Calculated properties

DD-PBE0 gives a substitutional H on an O site in amorphous indium antimony oxide (In/Sb = 5/1) (average over sites) (remark: a learned potential made the glass; not checked against measurements) an energy change per H on filling the vacancy from H₂ gas (negative if energy is released), charge state 0 when empty and +1 when filled, EF = EC of -0.04 eV and an energy change per H on filling the vacancy from H₂ gas (negative if energy is released), charge state +2 when empty and +1 when filled, EF = EC of -0.01 eV.